First-principles data

According to r2SCAN+rVV10, Sr5SeS4 (C2/m) (at 600 K) has a phonon thermal conductivity along the a axis of 3.6 W/mK, a LTC along the b-axis of 4.2 W/mK and a κ<sub>ph</sub> ∥ c of 3.7 W/mK. According to r2SCAN+rVV10, Sb4S3 (R-3m) (remark: has imaginary modes; without LO-TO splitting) has a highest-frequency Γ mode without LO–TO splitting of 267 cm-1. At the DFT-r2SCAN level, SrGe<sub>6</sub>N<sub>8</sub> (Imm2, no. 44) shows a barrier height for polarisation switching, upper bound of 327 meV atom⁻¹, an upper limit on the intrinsic ferroelectric switching field E<sub>sw</sub> of 61.8 MV/cm and an energy of the nonpolar reference structure relative to the polar phase of 327 meV atom⁻¹. According to DFT-r2SCAN, ZnLa<sub>2</sub>BaO<sub>5</sub> (I4/mcm, no. 140) has a highest polar LO phonon frequency of 626 cm-1. At the HSE06 with spin–orbit coupling level, Nb<sub>2</sub>CuSrO<sub>6</sub>F (I-4m2, no. 119) shows a ratio of electrical conductivity to relaxation time at 900 K without doping of 0.0093 ×10¹⁸ per Ω m s. At the HSE06 with spin–orbit coupling level, holes in NbCa<sub>2</sub>O<sub>3</sub>N (Cmc2<sub>1</sub>, no. 36) shows a thermoelectric power at 300 K and a carrier density of 1e+18 cm⁻³ of 775 uV/K, a thermoelectric power at 300 K and a carrier density of 1e+19 cm⁻³ of 577 uV/K, a thermoelectric power at 300 K and a carrier density of 1e+20 cm⁻³ of 379 uV/K and a thermoelectric power at 300 K and a carrier density of 1e+21 cm⁻³ of 189 uV/K. At the DFT-r2SCAN level, gittinsite (ZrCaSi<sub>2</sub>O<sub>7</sub>) shows a powder SHG coefficient of 1.30 pm/V, a maximum second-order NLO coefficient d for co-polarized fundamental and SH waves of 1.88 pm/V and a Miller's delta of 0.127 pm/V. At the DFT-r2SCAN level, VAg<sub>5</sub>O<sub>4</sub>F<sub>2</sub> (Amm2, no. 38) shows a highest polar LO phonon frequency of 840 cm-1.